DFT results

Crystal	Symmetry	System	Theory	VBM depth below vacuum [eV]
β-Ga2Se3	Cc	(010) surface, 5.8 Å film	PBE	5.42
BAlAsBi	R3m	(11$\bar{2}$0) surface plane, d$_{slab}$ = 3.9 Å	HSE06@PBE	5.26